PET-OMat-S (machine-learned potential) run on Ag2SnTe3 (silver tin telluride) (Fdd2), substitutional bismuth on the tellurium site (site 1 of 3), substituted fraction x = 1/12 finished: substitution energy E_sub = 0.61 eV
SevenNet-l3i5 (machine-learned potential) run on UAgCu4 intermetallic (F-43m), substitutional hafnium on the uranium site, substituted fraction x = 1/4 (remark: not the ground state) finished: substitution energy E_sub = -1.21 eV
DFT (r2SCAN) run on Sr3TaAl2O9 (strontium tantalum aluminum oxide) (P-3m1), substitutional calcium on the strontium site (site 2 of 2), substituted fraction x = 1/9 finished: substitution energy E_sub = 0.22 eV
MACE-MPA-0 (machine-learned potential) run on Pt3In8Ga (Pm-3m), Co substituting for Pt, 1 in 6 finished: substitution energy E_sub = 1.65 eV
DFT (r2SCAN) run on Cd2Hg2SSe3 (R3m), substitutional bromine on the selenium site (next to 3 Cd and 1 Hg), substituted fraction x = 1/12 finished: substitution energy E_sub = 0.11 eV
hybrid DFT (HSE06) run on Ce2Si7 (Cmmm), Ga substituting for Si (4-fold site), 1 in 28 (remark: doubtful: it includes the strain energy of another functional's geometry) finished: substitution energy E_sub = 0.07 eV
hybrid DFT (HSE06) run on L12 Pd3Sn (Pm-3m), substitutional calcium on the tin site, substituted fraction x = 1/8 (remark: doubtful: it includes the strain energy of another functional's geometry) finished: substitution energy E_sub = 0.04 eV
hybrid DFT (HSE06) run on chalcopyrite silver gallium disulfide, substitutional molybdenum on the gallium site, substituted fraction x = 1/10 finished: substitution energy E_sub = 2.14 eV
rev-vdW-DF2 run on germanium-III, cadmium on a lattice site (site 1 of 2), substituted fraction x = 1/48 (remark: doubtful: it includes the strain energy of another functional's geometry) finished: substitution energy E_sub = 1.23 eV
SOGGA11 run on Al5AsGaP5 (Pm), substitutional tellurium on the phosphorus site (site 1 of 5), substituted fraction x = 1/10 finished: substitution energy E_sub = 1.20 eV
hybrid DFT (HSE06) run on HfZrN2 (hafnium zirconium nitride) (P-6m2), substitutional tungsten on the zirconium site, substituted fraction x = 1/9 finished: substitution energy E_sub = 3.69 eV
rev-vdW-DF2 run on CdI2-type silicon(IV) sulfide (P-3m1), substitutional zinc on the silicon site, substituted fraction x = 1/9 finished: substitution energy E_sub = 1.97 eV